| Compound | System | Method | Remark | r(O-Hf) [Å] | Surface–adsorbate O–Mo bond length [Å] |
|---|---|---|---|---|---|
| amorphous HfO2 surface at a coverage of 6.7 OH per nm² | surface O atom (bonded to Hf, and to Mo of the adsorbate; level with the adsorbate-free surface's top heavy atom) beside the adsorbed product of the step O-H* + MoO2Cl2 → O-MoO2Cl* + HCl, coverage 0.84 per nm² | r2SCAN+rVV10 | one small patch, and a learned potential made the glass; the product may have lower forms | 2.14 | 1.79 |